First-principles data

## cubic Cs₂LiScCl₆ (cesium lithium scandium chloride) (space group Fm-3m, #225)
r²SCAN+rVV10 results
static relative permittivity: 10

## trigonal ZnIn₂SnTe₄ (zinc indium tin telluride) (space group P3m1, #156)
r²SCAN+rVV10 results
static relative permittivity: 16

## MgNbC2O5 (space group C2/m)
r²SCAN+rVV10 results
static relative permittivity: 12

## Li2O (space group Fm-3m)
r²SCAN results
static relative permittivity: 7
experimental value: static permittivity = 8.1 (single crystal, 298 K)